DFT results

Q: What does r2SCAN meta-GGA give for a Bi_Pb center (site 3 of 5) in Pb5SnS2Te4 (space group No. 6) (1 out of 10)?
A: The substitution energy is 1.3 eV.